How well do first-principles methods describe ThGeSe (P4/nmm)?

Density
- calculated, r2SCAN+rVV10: 8.81 g/cm³
- expt.: 8.91 g/cm³ (from X-ray cell)